Computed values

P42/nmc-phase ZrO<sub>2</sub> whose cation sites are 12.5% La and whose O sites are 3.12% vacant, the vacancies compensating the dopant, coherent with the (111) plane of the polar phase at -2% biaxial strain, in its own most stable orientation, one SQS supercell (Zr<sub>28</sub>La<sub>4</sub>O<sub>62</sub>) by PBEsol (remark: not checked against measurements; the tetragonal cell is distorted, and is tetragonal only on average) → mean high-frequency relative permittivity 5.44
gaseous Rh(PMe3), name: (trimethylphosphine)rhodium by ωB97X-D3(BJ) → R_Rh–P 2.160 angstrom
CHF<sub>3</sub>/a-Si<sub>3</sub>N<sub>4</sub> (4.3 NH<sub>2</sub> nm⁻², 4.3 NH nm⁻²), coverage 0.86 × 10¹⁴ cm⁻², molecular state by rev-vdW-DF2//r²SCAN+rVV10 (remark: not checked against measurements; one small patch, and a learned potential made the glass; the surface is metastable, as it has a lower form) → binding energy to the surface (negative if bound) -0.50 eV
Si-O bond breaking by acid hydrolysis (H<sub>3</sub>O⁺, aqueous) in the SiF<sub>3</sub>-OSiH<sub>3</sub> cluster model of SiO<sub>2</sub>, microsolvated by 3 extra waters, 1 mol/L etchant, associative route by ωB97M-V/SMD//B3LYP-D4 (remark: this method missed its lab check; probably too high, as the hydronium must stay beside the bond) → gas-phase electronic contribution to ΔG‡ at 25 °C 128.4 kJ mol⁻¹, continuum solvation contribution to ΔG‡ at 25 °C -133.1 kJ mol⁻¹, ZPE part of the Gibbs barrier (25 °C) 9.7 kJ mol⁻¹, thermal enthalpy correction to ΔG‡ (excluding ZPE) at 25 °C -7.7 kJ mol⁻¹, ΔG‡ − ΔH‡ at 25 °C (entropic term, −TΔS‡) 69.7 kJ mol⁻¹
molybdenum disilicide (I4/mmm, #139), free-standing (001) nanofilm (thickness 1.95 nm), 15 atomic layers thick, Si surface and Mo subsurface layers on each side, 1.29 Å apart before relaxation by PBEsol + non-self-consistent spin-orbit coupling on rescaled r²SCAN geometries → N(E<sub>F</sub>) 0.153 states/(eV atom)
alpha-quartz SiO2 (P3221), Ga on Si's site, net spin 1 μB at charge 0 and 0 μB at charge -1 by DD-r²SCAN → total mass-weighted distortion ΔQ (0/-1) 2.77 amu^½ Å, largest atom displacement on changing charge state, 0/-1 0.23 angstrom
iridium (Fm-3m, #225), freestanding [100]-oriented nanowire, 0.84 nm in diameter,, 15 atoms per unit cell by r2SCAN (remark: not checked against measurements; the relaxation wasn't fully converged; magnetic here, unlike the bulk, perhaps spuriously) → formation energy per atom relative to the parent bulk crystal at 0 K 1.505 eV per atom, excess energy per unit nominal surface area at 0 K 3.55 J/m²
HCl(ads) on a-HfO<sub>2</sub>, OH site density 6.7 /nm², coverage 0.84 × 10¹⁴ cm⁻², molecular state by HSE06-D3//r²SCAN+rVV10 (remark: not checked against measurements; one small patch, and a learned potential made the glass; at best metastable, as a reacted form is lower in r2SCAN+rVV10) → binding energy to the surface (negative if bound) -0.59 eV
H-covered GaN(0001), with one Si atom in the nearest like top site that isn't bonded to the site, reaction H* + H* → H2(g) (recombinative desorption) at two neighbouring top atoms (Ga-H and Ga-H), H on three top atoms in four, 1.05 nm² cell by rev-vdW-DF2//r²SCAN+rVV10 (remark: not checked against measurements) → E<sub>rxn</sub>, adsorbed final state, no desorption 1.75 eV
reaction W((CH3)3CN)2(N(CH3)2)* → W((CH3)3CN)2* + N(CH3)2* on Si-terminated tetragonal WSi2(112) by r²SCAN+rVV10//rev-vdW-DF2 (remark: this method puts whole depositions too far uphill) → reaction energy E<sub>rxn</sub>, non-interacting separate adsorbates -0.65 eV
bare Pt(111) versus amorphous SiO2 with 4.1 OH per nm², initial uptake of HfCl4 with no inhibitor, precursor at 10 Pa by transition-state theory on rev-vdW-DF2//r²SCAN+rVV10 (no better than guessing on published processes) (remark: this method missed its lab check on sticking probabilities; first steps on ideal surfaces, not a film's selectivity; one patch of a glass that a learned potential made; the limits are for a further step that takes 1 s or no time; the slab has a lower form; this approach missed its lab check on selectivity; uptake on Pt(111) may be too high) → log10 uptake-rate ratio, Pt(111) over SiO<sub>2</sub>, at 250 °C (lower bound) -2.8, log10 uptake-rate ratio, Pt(111) over SiO<sub>2</sub>, at 350 °C (lower bound) -4.3, upper limit of the common logarithm of the uptake rate on Pt(111) divided by that on SiO<sub>2</sub>, 250 °C 0.4, upper limit of the common logarithm of the uptake rate on Pt(111) divided by that on SiO<sub>2</sub>, 350 °C 1.0
gas-phase dissociative ionization e⁻ + ZnCp2 → ZnCp + Cp⁺ + 2 e⁻ by B2GP-PLYP-D3(BJ)//ωB97X-D3(BJ) (remark: not checked against measurements) → thermochemical threshold at 0 K 10.74 eV